[r2SCAN] tetragonal Dy2MgSi2 (P4/mbm, tetragonal): reflectivity for light of wavelength 450 nm = 48 %, reflectivity for light of wavelength 550 nm = 49 %, reflectivity for light of wavelength 633 nm = 46 %, reflectivity for light of wavelength 650 nm = 45 %
[r2SCAN+rVV10] tetragonal Sc5Bi4Te (I4/m, tetragonal): reflectivity for light of wavelength 450 nm = 45 %, reflectivity for light of wavelength 550 nm = 44 %, reflectivity for light of wavelength 633 nm = 43 %, reflectivity for light of wavelength 650 nm = 43 %
[r2SCAN] rhombohedral Ca3Y5S8 (R-3m, rhombohedral): reflectivity for light of wavelength 450 nm = 3 %, reflectivity for light of wavelength 550 nm = 43 %, reflectivity for light of wavelength 633 nm = 71 %, reflectivity for light of wavelength 650 nm = 74 %
[r2SCAN] MnAuZn (P-62m): reflectivity for light of wavelength 450 nm = 56 %, reflectivity for light of wavelength 550 nm = 64 %, reflectivity for light of wavelength 633 nm = 70 %, reflectivity for light of wavelength 650 nm = 70 %
[r2SCAN] monoclinic Ti6NbMn2 (C2/m, monoclinic): reflectivity for light of wavelength 450 nm = 58 %, reflectivity for light of wavelength 550 nm = 57 %, reflectivity for light of wavelength 633 nm = 58 %, reflectivity for light of wavelength 650 nm = 58 %
[r2SCAN] monoclinic Au7Zn2Ga2 (C2/m, monoclinic): reflectivity for light of wavelength 450 nm = 63 %, reflectivity for light of wavelength 550 nm = 67 %, reflectivity for light of wavelength 633 nm = 70 %, reflectivity for light of wavelength 650 nm = 70 %
[r2SCAN] orthorhombic BaCaPt10 (Pmmm, orthorhombic): reflectivity for light of wavelength 450 nm = 60 %, reflectivity for light of wavelength 550 nm = 64 %, reflectivity for light of wavelength 633 nm = 63 %, reflectivity for light of wavelength 650 nm = 63 %
[r2SCAN] monoclinic La4Ni3C5 (C2/m, monoclinic): reflectivity for light of wavelength 450 nm = 40 %, reflectivity for light of wavelength 550 nm = 45 %, reflectivity for light of wavelength 633 nm = 47 %, reflectivity for light of wavelength 650 nm = 48 %
[r2SCAN] tetragonal TaNb2Ga (P4/mmm, tetragonal): reflectivity for light of wavelength 450 nm = 53 %, reflectivity for light of wavelength 550 nm = 57 %, reflectivity for light of wavelength 633 nm = 62 %, reflectivity for light of wavelength 650 nm = 62 %
[r2SCAN] monoclinic Mg6PdAg5 (P2/m, monoclinic): reflectivity for light of wavelength 450 nm = 77 %, reflectivity for light of wavelength 550 nm = 66 %, reflectivity for light of wavelength 633 nm = 69 %, reflectivity for light of wavelength 650 nm = 71 %
[r2SCAN] Rb2GdF6 (P-62m): reflectivity for light of wavelength 450 nm = 3 %, reflectivity for light of wavelength 550 nm = 2 %, reflectivity for light of wavelength 633 nm = 1 %, reflectivity for light of wavelength 650 nm = 1 %
[r2SCAN+rVV10] monoclinic La4PtSe2S (P2/m, monoclinic): reflectivity for light of wavelength 450 nm = 21 %, reflectivity for light of wavelength 550 nm = 14 %, reflectivity for light of wavelength 633 nm = 34 %, reflectivity for light of wavelength 650 nm = 37 %
[r2SCAN+rVV10] Cs2HgGaI3 (Immm): reflectivity for light of wavelength 450 nm = 14 %, reflectivity for light of wavelength 550 nm = 15 %, reflectivity for light of wavelength 633 nm = 25 %, reflectivity for light of wavelength 650 nm = 27 %
[r2SCAN] hexagonal Pd6Sn2P (P-62m, hexagonal): reflectivity for light of wavelength 450 nm = 52 %, reflectivity for light of wavelength 550 nm = 61 %, reflectivity for light of wavelength 633 nm = 62 %, reflectivity for light of wavelength 650 nm = 62 %
[r2SCAN] hexagonal Mg4Ag5 (P6_3/mcm, hexagonal): reflectivity for light of wavelength 450 nm = 75 %, reflectivity for light of wavelength 550 nm = 79 %, reflectivity for light of wavelength 633 nm = 77 %, reflectivity for light of wavelength 650 nm = 77 %
[r2SCAN] tetragonal Rh4PdBe5 (P4/mmm, tetragonal): reflectivity for light of wavelength 450 nm = 45 %, reflectivity for light of wavelength 550 nm = 49 %, reflectivity for light of wavelength 633 nm = 63 %, reflectivity for light of wavelength 650 nm = 65 %
[r2SCAN] orthorhombic TmPtSi (Pnma, orthorhombic): reflectivity for light of wavelength 450 nm = 39 %, reflectivity for light of wavelength 550 nm = 44 %, reflectivity for light of wavelength 633 nm = 43 %, reflectivity for light of wavelength 650 nm = 43 %
[r2SCAN] tetragonal Zr2PdH2 (I4/mmm, tetragonal): reflectivity for light of wavelength 450 nm = 34 %, reflectivity for light of wavelength 550 nm = 41 %, reflectivity for light of wavelength 633 nm = 51 %, reflectivity for light of wavelength 650 nm = 53 %
[r2SCAN] orthorhombic Ca2Rh3P3 (Immm, orthorhombic): reflectivity for light of wavelength 450 nm = 48 %, reflectivity for light of wavelength 550 nm = 48 %, reflectivity for light of wavelength 633 nm = 54 %, reflectivity for light of wavelength 650 nm = 55 %
[r2SCAN] monoclinic La3Pd2Sn4 (C2/m, monoclinic): reflectivity for light of wavelength 450 nm = 42 %, reflectivity for light of wavelength 550 nm = 43 %, reflectivity for light of wavelength 633 nm = 46 %, reflectivity for light of wavelength 650 nm = 47 %
[r2SCAN] orthorhombic Cu2AuGe (Pnma, orthorhombic): reflectivity for light of wavelength 450 nm = 60 %, reflectivity for light of wavelength 550 nm = 64 %, reflectivity for light of wavelength 633 nm = 67 %, reflectivity for light of wavelength 650 nm = 68 %
[r2SCAN] tetragonal BaCa2Zn (P4mm, tetragonal): reflectivity for light of wavelength 450 nm = 46 %, reflectivity for light of wavelength 550 nm = 65 %, reflectivity for light of wavelength 633 nm = 68 %, reflectivity for light of wavelength 650 nm = 68 %
[r2SCAN] PdIr5S8 (F-43m): reflectivity for light of wavelength 450 nm = 41 %, reflectivity for light of wavelength 550 nm = 38 %, reflectivity for light of wavelength 633 nm = 34 %, reflectivity for light of wavelength 650 nm = 33 %
[r2SCAN] WMoSi4 (C2/m): reflectivity for light of wavelength 450 nm = 52 %, reflectivity for light of wavelength 550 nm = 46 %, reflectivity for light of wavelength 633 nm = 44 %, reflectivity for light of wavelength 650 nm = 44 %
[r2SCAN] rhombohedral Ba2In17 (R-3m, rhombohedral): reflectivity for light of wavelength 450 nm = 83 %, reflectivity for light of wavelength 550 nm = 81 %, reflectivity for light of wavelength 633 nm = 81 %, reflectivity for light of wavelength 650 nm = 81 %
[r2SCAN] cubic CrMnIrAl (F-43m, cubic): reflectivity for light of wavelength 450 nm = 38 %, reflectivity for light of wavelength 550 nm = 51 %, reflectivity for light of wavelength 633 nm = 53 %, reflectivity for light of wavelength 650 nm = 53 %
[r2SCAN] hexagonal La3Mg3Pd2In (P-62m, hexagonal): reflectivity for light of wavelength 450 nm = 49 %, reflectivity for light of wavelength 550 nm = 60 %, reflectivity for light of wavelength 633 nm = 60 %, reflectivity for light of wavelength 650 nm = 60 %
[r2SCAN] orthorhombic LaGa4Al2 (Immm, orthorhombic): reflectivity for light of wavelength 450 nm = 59 %, reflectivity for light of wavelength 550 nm = 63 %, reflectivity for light of wavelength 633 nm = 63 %, reflectivity for light of wavelength 650 nm = 63 %
[r2SCAN] orthorhombic Hf2GaAl (Amm2, orthorhombic): reflectivity for light of wavelength 450 nm = 44 %, reflectivity for light of wavelength 550 nm = 46 %, reflectivity for light of wavelength 633 nm = 49 %, reflectivity for light of wavelength 650 nm = 49 %
[r2SCAN] Zr6AuIn (Pm-3): reflectivity for light of wavelength 450 nm = 61 %, reflectivity for light of wavelength 550 nm = 65 %, reflectivity for light of wavelength 633 nm = 73 %, reflectivity for light of wavelength 650 nm = 73 %
[r2SCAN] monoclinic Zr3CTe3 (P2_1/m, monoclinic): reflectivity for light of wavelength 450 nm = 36 %, reflectivity for light of wavelength 550 nm = 38 %, reflectivity for light of wavelength 633 nm = 41 %, reflectivity for light of wavelength 650 nm = 41 %
[r2SCAN] tetragonal Cu2PdSiS4 (I-42m, tetragonal): reflectivity for light of wavelength 450 nm = 14 %, reflectivity for light of wavelength 550 nm = 11 %, reflectivity for light of wavelength 633 nm = 8 %, reflectivity for light of wavelength 650 nm = 14 %